Computed values

According to r²SCAN ΔSCF on r²SCAN+rVV10 geometries, a C atom (in C2H6N; bonded to 3 H and N; one of 2 alike) of reacted Sn(NMe2)4 (split into C6H18N3Sn (on Al) and C2H6N (on Al)) on bare (111)-oriented aluminum surface (coverage 0.91 per nm²) (remark: not checked against measurements; other products may be lower) has a core-level C 1s binding-energy shift (relative to C bonded to 3 H and N in gaseous Sn(NMe2)4, after adding the adsorbate-free surface's work function) of -1.46 eV, an initial-state part of the C 1s shift (relative to C bonded to 3 H and N in gaseous Sn(NMe2)4, after adding the adsorbate-free surface's work function) of 0.45 eV and a final-state (screening) part of the C 1s shift (relative to C bonded to 3 H and N in gaseous Sn(NMe2)4, after adding the adsorbate-free surface's work function) of -1.91 eV.
According to r2SCAN, the Σ = 9 (221)[1-10] symmetrical tilt boundary in fcc Ag (pulled along its normal at 0 K with the lateral lattice held, 80-site bicrystal 5.8 Å across at its narrowest with boundaries 14 Å apart, 450 eV cutoff) (remark: not checked against measurements) has a last normal stress before it first gives way of 7.5 GPa.
According to HSE06, nitrogen on the oxygen site near the interface of a-Al2O3 on a-InGaZn4O7 (1.0 Å into the amorphous InGaZn4O7 from interface 1, at a site bonded to 1 Al + 2 Ga + 1 Zn, Fermi level at the VBM of amorphous InGaZn4O7, against N2 molecules and O2 molecules) (remark: one site in one model; a nearby site is lower; a lower state of another sort isn't counted; includes a wider rearrangement of the stack; not converged with the cell's size; an unsure charge correction; not checked against measurements) has a formation energy (charge +5) of -1.25 eV.
According to r2SCAN, a Si_Hf-H_i pair in monoclinic HfO2 (net spin 0 μB at charge +1 and 1 μB at charge 0) (remark: one charge is never the lowest (negative U); this method missed its lab check) has a transition level above valence band (+1/0) of 3.63 eV and a transition level below conduction band (+1/0) of 0.95 eV.